undercoordinated Si site (one dangling bond, three bonds to C) occupied by Al instead of Si near the interface of SiO₂ on {0001}-oriented 4H-SiC, at a depth of 0.8 Å in 4H-SiC, measured from interface 1 between its Si face (0001) and SiO₂ by TASK (remark: one site in one model; one charge is only metastable; the same calculation in HSE06 missed its lab check) → (0/-1) charge transition level above the VBM of 4H-SiC 3.50 eV